Calculated properties

* Pr2CuO4 (Cmce, #64): HSE06 hybrid DFT (remark: 4f levels left out) calculated bandgap energy 3.3 eV
* LiGdCu2P2 (P-3m1, #164): HSE06 hybrid DFT calculated bandgap energy 0.0 eV
* Pb(PF6)2 (P-4m2): r²SCAN+rVV10 calculated bandgap energy 7.1 eV
* Y7BCl12 (R-3): r²SCAN+rVV10 calculated bandgap energy 0.0 eV
* Rb3BaMg2Cl9 (P-3m1, #164): r²SCAN+rVV10 calculated bandgap energy 5.2 eV
* BaNi3(CO3)4 (R32, #155): HSE06 hybrid DFT calculated bandgap energy 4.9 eV
* Mg30MnNbO32 (P4/mmm, #123): HSE06 hybrid DFT calculated bandgap energy 2.1 eV
* Ba4MgSbO8 (Cmmm): HSE06 hybrid DFT calculated bandgap energy 0.0 eV
* BiInF4 (I41/amd, #141): HSE06 hybrid DFT calculated bandgap energy 3.0 eV
* Ba2GeSe2S2 (P21/m, #11): HSE06 hybrid DFT calculated bandgap energy 2.9 eV
* CaFeAuP (P4/nmm, #129): HSE06 hybrid DFT calculated bandgap energy 0.0 eV
* CeSbS (P4/nmm, #129): HSE06 hybrid DFT calculated bandgap energy 0.0 eV
* LiAl2(OH)6Cl (P63/mcm): HSE06 hybrid DFT calculated bandgap energy 6.7 eV
* NiPaSn2S5 (Cmc21, #36): r²SCAN+rVV10 calculated bandgap energy 0.3 eV
* Co3FeN4 (I-42m, #121): HSE06 hybrid DFT calculated bandgap energy 0.0 eV
* BaAcTcN4 (P21/m, #11): HSE06 hybrid DFT calculated bandgap energy 2.8 eV
* SrI2 (Pbca, #61): HSE06 hybrid DFT calculated bandgap energy 4.9 eV
* LiPdRhO4 (Imma): HSE06 hybrid DFT calculated bandgap energy 1.6 eV
* MgCr2O2(PO4)2 (P1, #1): HSE06 hybrid DFT calculated bandgap energy 1.4 eV
* Rb2CdP2O6 (R-3m): HSE06 hybrid DFT calculated bandgap energy 5.0 eV
* Ga2GeSe (I-42d, #122): HSE06 hybrid DFT calculated bandgap energy 1.2 eV
* Ga2SbAs (I-42d): GW (G0W0@r²SCAN) calculated bandgap energy 1.1 eV; vs expt.: GaAs0.5Sb0.5 (alloy, F-43m): band gap 0.81 eV
* CuTa4S8 (P-1, #2): HSE06 hybrid DFT calculated bandgap energy 0.0 eV
* Au3BiSb (P-1, #2): r2SCAN meta-GGA calculated bandgap energy 0.0 eV
* CaLaPt2 (Fm-3m): r2SCAN meta-GGA calculated bandgap energy 0.0 eV
* Ca4PuSe5 (I4/mmm, #139): HSE06 hybrid DFT calculated bandgap energy 0.0 eV
* BaCu2P2Se6 (P-1): HSE06 hybrid DFT calculated bandgap energy 2.0 eV
* CaCu2V2O8 (P21/c, #14): HSE06 hybrid DFT calculated bandgap energy 3.5 eV
* Li3InBr6 (C2/c, #15): HSE06 hybrid DFT calculated bandgap energy 3.9 eV
* Cm4SiS3 (I4/mmm, #139): HSE06 hybrid DFT calculated bandgap energy 0.0 eV
* Ba6Se3SCl2 (C2/m, #12): HSE06 hybrid DFT calculated bandgap energy 0.0 eV
* Sr4Al3Sn (Pmm2, #25): r2SCAN meta-GGA calculated bandgap energy 0.0 eV